DFT results

1. glassy InGaZnO4, Zn atom (bonded to 3 O and 1 H; to 4 O without the defect; 2.00 Å from the defect) at an O vacancy holding one H (charge +1; as H on metal; the missing O was bonded to 1 In, 1 Ga and 1 Zn; nearest metals Ga at 1.7 Å, Zn at 2.1 Å, In at 2.3 Å, Zn at 2.8 Å and Zn at 3.0 Å): r2SCAN (remark: such values missed their lab check; a learned potential made the glass) zinc-67 quadrupolar coupling C_Q 41.6 MHz, ηQ 0.69